First-principles data

| formula | symmetry | system | functional | computed band-gap energy [eV] |
|---|---|---|---|---|
| VCu₂ | No. 139 | - | GGA-PBEsol | 0.0 |
| Y5NiAu4 | P4/mmm | (101) surface, 13.8 Å film | r²SCAN+rVV10 | 0.0 |